Calculated properties

Within DFT (r2SCAN), Pb₅SnSi₄Ge₂ in Cm is found to have a mean distance from Sn to its 4 nearest neighbours of 2.798 Å and a mean distance from Pb to its 4 nearest neighbours of 2.778 Å.

Sn2Ge2RuP4 in P1 was studied in hybrid DFT (HSE06), where its mean distance from Sn to its 4 nearest neighbours equals 2.526 Å.

PbSnGe₃Si₃ in Pm was studied in DFT (r2SCAN), where its mean distance from Sn to its 4 nearest neighbours equals 2.594 Å and its mean distance from Pb to its 4 nearest neighbours equals 2.630 Å.

SnSi2O6 in Ima2 was studied in DFT (r2SCAN), where its mean distance from Sn to its 4 nearest neighbours equals 1.930 Å.